compound	space group	system	theory	remark	result
tetragonal CuScS$_2$	I-42d, #122	+3.38% [001]/[110] shear strain	r²SCAN	-	elastic strain energy 1.554 meV atom⁻¹; τ$_{shear}$ 0.705 GPa
orthorhombic La$_2$Co$_5$NiCu$_4$	Cmmm, #65	-	HSE06	doubtful: the average over energy may be far from the value at the Fermi level itself, and can even change the other way	D(E) averaged from about 0.4 eV below to about 0.4 eV above E$_F$ 0.289 states/eV per atom